First-principles data

| Crystal | Symmetry | Case | Functional | Remark | Result |
|---|---|---|---|---|---|
| slab model of the orthorhombic Pca21 ZrO2 (110) surface (free-standing, 8 cation layers) | - | polar along c, each face carrying 3 NH in place of 3 O per 37 Å² | r2SCAN+rVV10 | not checked against measurements | γ_surf (mean of both faces, relative to the crystal and free NH3 and H2O at 0 K) 3.3 J/m^2; excess energy over the bulk monoclinic (P21/c) polymorph and free NH3 and H2O molecules at 0 K 989.1 meV per cation; bulk energy of the parent phase with respect to monoclinic P21/c bulk 34.8 meV per cation; E_sub per O replaced by NH (referenced to the clean slab, NH3 consumed, H2O formed, negative if favored) 1.087 eV |
| freestanding (100) film of orthorhombic TiO2 (brookite, space group Pbca) with a thickness of 3 cation layers | - | bare slab, Miller indices for a 9.2 × 5.4 × 5.1 Å cell | LDA on r2SCAN+rVV10 geometries | not checked against measurements | γ_surf (mean of both faces) 1.2 J/m^2; magnitude of the vacuum-level offset between the two faces 0.17 eV |
| t-Hf0.5Zr0.5O2 (001) slab in vacuum (P42/nmc, 4 cation layers) | - | indexing cell: 3.6 × 3.6 × 5.2 Å, cation order: alternating Hf/Zr planes, H2O coverage: 2 per 26 Å² cell on each face | one-shot HSE06 on r2SCAN+rVV10 orbitals and geometries | the same calculation in r2SCAN+rVV10 missed its lab check; it may have no barrier to the lower form; only metastable | γ_surf (mean of both faces, relative to the crystal and free H2O at 0 K) 0.1 J/m^2; average adsorption energy E_ads per H2O molecule, referenced to the clean slab (negative if favourable) -0.924 eV |
| unsupported (011) nanosheet comprising 7 cationic layers of antipolar Pbca-HfO2 | - | bare slab, Miller indices for a 10.0 × 5.2 × 5.0 Å cell | r2SCAN on r2SCAN+rVV10 geometries | not checked against measurements | γ_surf (mean of both faces) 1.9 J/m^2; relative energy ΔE referenced to monoclinic P21/c bulk 660.6 meV per cation; bulk energy of the parent phase with respect to monoclinic P21/c bulk 44.1 meV per cation; magnitude of the vacuum-level offset between the two faces 0.00 eV |
| cubic Rh | Fm-3m, no. 225 | (701) surface plane, miscut from (100), without reconstruction | LDA on rescaled PBEsol geometries | not checked against measurements | γ_surf 3.2 J/m^2 |